Simulation summary

compound, method, remark, result
Mo(C₂H₅)F₅* → Mo(C₂H₄)F₅* + H* on Mo(110), harmonic transition-state theory on RPBE//rev-vdW-DF2, "only an estimate, as no saddle converged; a reactant or product has no intact minimum", log10 of the backward rate constant in site⁻¹ s⁻¹ at 300 °C and unit coverages 5.6
cleavage of adsorbed TiI₄ into adsorbed TiI₃ and one I adatom on the Si-terminated (021) face of TiSi₂ in the C49 structure (lattice constants ordered a < c < b), harmonic transition-state theory on RPBE//rev-vdW-DF2, the saddle has no imaginary mode on a rigid slab; the surface itself rearranges; it probably has a faster way to split, "log10 of the backward rate constant in site⁻¹ s⁻¹ at 300 °C and unit coverages 6.8; log10 γ at 300 °C, γ = reaction probability per gas-surface collision -4.9"